DFT results

- sodium cyanide phase III: r²SCAN one-dimensional r.m.s. amplitude of vibration of sodium atoms at 298 K 0.148 Å, one-dimensional r.m.s. amplitude of vibration of carbon atoms at 298 K 0.169 Å, one-dimensional r.m.s. amplitude of vibration of nitrogen atoms at 298 K 0.165 Å
- NaZnZr2F11 (C2/m), electron carriers: HSE06+SOC (remark: The electrons are so heavy that they may hop rather than move in bands, which the calculation assumes) maximum power factor per unit relaxation time (PF/τ) at 300 K 17 ×10¹⁰ W/(m K² s), maximum power factor per unit relaxation time (PF/τ) at 600 K 17 ×10¹⁰ W/(m K² s), maximum power factor per unit relaxation time (PF/τ) at 900 K 14 ×10¹⁰ W/(m K² s)